Calculated properties

compound & system & functional & result \\
\hline
isolated neutral Nb–Lu atom pair & lowest unrestricted SCF solution located & scalar-relativistic r2SCAN & expectation value of S² (0.35 Å apart) 6.01; expectation value of S² (0.4 Å apart) 0.00; expectation value of S² (0.45 Å apart) 0.00; expectation value of S² (0.5 Å apart) 0.00; expectation value of S² (0.6 Å apart) 0.00; expectation value of S² (0.7 Å apart) 0.00 \\
isolated neutral Rb–Lu atom pair & lowest unrestricted SCF solution located & scalar-relativistic r2SCAN & expectation value of S² (2.4 Å apart) 2.07; expectation value of S² (2.6 Å apart) 2.09; expectation value of S² (2.8 Å apart) 2.11; expectation value of S² (3 Å apart) 2.13; expectation value of S² (3.25 Å apart) 2.14 \\
an isolated pair of neutral Os and Au atoms & lowest electronic state found, spin-unrestricted & scalar-relativistic r2SCAN & expectation value of S² (0.45 Å apart) 0.76; expectation value of S² (0.5 Å apart) 0.75; expectation value of S² (0.6 Å apart) 0.75; expectation value of S² (0.7 Å apart) 3.76; expectation value of S² (0.8 Å apart) 3.76; expectation value of S² (0.9 Å apart) 3.76 \\
isolated neutral Ag–Hg atom pair & lowest unrestricted SCF solution located & scalar-relativistic r2SCAN & expectation value of S² (0.9 Å apart) 0.75; expectation value of S² (1 Å apart) 3.77; expectation value of S² (1.1 Å apart) 3.77; expectation value of S² (1.2 Å apart) 3.76; expectation value of S² (1.3 Å apart) 0.76; expectation value of S² (1.4 Å apart) 0.76 \\
isolated neutral Na–Ti atom pair & lowest unrestricted SCF solution located & scalar-relativistic r2SCAN & expectation value of S² (0.4 Å apart) 0.76; expectation value of S² (0.45 Å apart) 0.75; expectation value of S² (0.5 Å apart) 0.75; expectation value of S² (0.6 Å apart) 0.75; expectation value of S² (0.7 Å apart) 0.76; expectation value of S² (0.8 Å apart) 0.78 \\
an isolated pair of neutral P and Cl atoms & lowest electronic state found, spin-unrestricted & scalar-relativistic r2SCAN & expectation value of S² (1 Å apart) 2.01; expectation value of S² (1.1 Å apart) 2.01; expectation value of S² (1.2 Å apart) 2.01; expectation value of S² (1.3 Å apart) 2.01; expectation value of S² (1.4 Å apart) 2.01; expectation value of S² (1.5 Å apart) 2.01 \\
isolated neutral H–Ar atom pair & lowest unrestricted SCF solution located & scalar-relativistic r2SCAN & expectation value of S² (1.2 Å apart) 0.75; expectation value of S² (1.3 Å apart) 0.75; expectation value of S² (1.4 Å apart) 0.75; expectation value of S² (1.5 Å apart) 0.75; expectation value of S² (1.6 Å apart) 0.75; expectation value of S² (1.8 Å apart) 0.75 \\
isolated neutral Na–Pd atom pair & lowest unrestricted SCF solution located & scalar-relativistic r2SCAN & expectation value of S² (0.2 Å apart) 3.75; expectation value of S² (0.25 Å apart) 3.75; expectation value of S² (0.3 Å apart) 3.75; expectation value of S² (0.35 Å apart) 3.75; expectation value of S² (0.4 Å apart) 0.78; expectation value of S² (0.45 Å apart) 0.76 \\
isolated neutral Sb–I atom pair & lowest unrestricted SCF solution located & scalar-relativistic r2SCAN & expectation value of S² (0.35 Å apart) 2.01; expectation value of S² (0.4 Å apart) 2.00; expectation value of S² (0.45 Å apart) 2.01; expectation value of S² (0.5 Å apart) 2.01; expectation value of S² (0.6 Å apart) 2.15; expectation value of S² (0.7 Å apart) 6.01 \\
an isolated pair of neutral Sr and Cd atoms & lowest electronic state found, spin-unrestricted & scalar-relativistic r2SCAN & expectation value of S² (3.5 Å apart) 0.00 \\
isolated neutral Li–S atom pair & lowest unrestricted SCF solution located & scalar-relativistic r2SCAN & expectation value of S² (1.2 Å apart) 0.76; expectation value of S² (1.3 Å apart) 0.76; expectation value of S² (1.4 Å apart) 0.76; expectation value of S² (1.5 Å apart) 0.76; expectation value of S² (1.6 Å apart) 0.76 \\
an isolated pair of neutral Fe and Se atoms & lowest electronic state found, spin-unrestricted & scalar-relativistic r2SCAN & expectation value of S² (0.6 Å apart) 2.01; expectation value of S² (0.7 Å apart) 2.01; expectation value of S² (0.8 Å apart) 0.00; expectation value of S² (0.9 Å apart) 2.01; expectation value of S² (1 Å apart) 2.17; expectation value of S² (1.1 Å apart) 2.01 \\
an isolated pair of neutral N and Cd atoms & lowest electronic state found, spin-unrestricted & scalar-relativistic r2SCAN & expectation value of S² (0.15 Å apart) 0.76; expectation value of S² (0.2 Å apart) 0.76; expectation value of S² (0.25 Å apart) 0.76; expectation value of S² (0.3 Å apart) 0.76; expectation value of S² (0.35 Å apart) 0.75; expectation value of S² (0.4 Å apart) 0.76 \\
isolated neutral Be–Nb atom pair & lowest unrestricted SCF solution located & scalar-relativistic r2SCAN & expectation value of S² (0.8 Å apart) 0.76; expectation value of S² (0.9 Å apart) 0.77; expectation value of S² (1 Å apart) 0.78; expectation value of S² (1.1 Å apart) 0.80; expectation value of S² (1.2 Å apart) 0.84; expectation value of S² (1.3 Å apart) 0.94 \\
isolated neutral O–Ag atom pair & lowest unrestricted SCF solution located & scalar-relativistic r2SCAN & expectation value of S² (1.8 Å apart) 0.77 \\
an isolated pair of neutral Ne and P atoms & lowest electronic state found, spin-unrestricted & scalar-relativistic r2SCAN & expectation value of S² (0.1 Å apart) 0.75; expectation value of S² (0.125 Å apart) 0.75; expectation value of S² (0.15 Å apart) 0.75; expectation value of S² (0.2 Å apart) 0.75; expectation value of S² (0.25 Å apart) 0.75; expectation value of S² (0.3 Å apart) 0.75 \\